According to r2SCAN, an extra Al atom in amorphous Ta2O5 (charge +3, mean over cells) (remark: a learned potential made the glass) has a saddle-point strain energy of the amorphous network during migration of 6.00 eV.